Calculations on Sr4PdAu7Sn2Ge6 in I-42m with PET-OMAD-S (machine-learned potential) yield a Voigt–Reuss–Hill shear modulus of 24.49 GPa, an E_Hill of 66.55 GPa, a maximum zone-centre phonon frequency ω_max of the modelled cell of 211.7 1/cm, a mixing energy relative to Sr2Pd4SnGe3 and Sr2Au4SnGe3 in the P-4m2 structure of -0.506 meV per atom, a Hill-averaged Poisson ratio of 0.359 and an aggregate compressional wave velocity VP of 3.392 km s⁻¹.

With MACE-MPA-0 (machine-learned potential), we obtain for CsCuNaP in P21/m a Voigt–Reuss–Hill shear modulus of 9.00 GPa, an E_Hill of 23.63 GPa, a Hill-averaged Poisson ratio of 0.313, an aggregate compressional wave velocity VP of 3.023 km s⁻¹, an isotropic aggregate VS of 1.577 km s⁻¹ and an elastic-constant Debye temperature TD of 171.5 K.

With Stillinger-Weber (force field), we obtain for CdHgSSe in Cm a Voigt–Reuss–Hill shear modulus of 27.91 GPa, an E_Hill of 72.25 GPa, a maximum zone-centre phonon frequency ω_max of the modelled cell of 350.1 1/cm, a mixing energy relative to Hg2SSe and Cd2SSe in the R3m structure of -1.482 meV per atom, a Hill-averaged Poisson ratio of 0.294 and an aggregate compressional wave velocity VP of 3.790 km s⁻¹.

Calculations on FrNa2P in Pmmn with GGA-PBEsol yield a Voigt–Reuss–Hill shear modulus of 8.37 GPa, an E_Hill of 21.46 GPa, a Hill-averaged Poisson ratio of 0.281, an aggregate compressional wave velocity VP of 2.647 km s⁻¹, an isotropic aggregate VS of 1.460 km s⁻¹ and an elastic-constant Debye temperature TD of 153.1 K.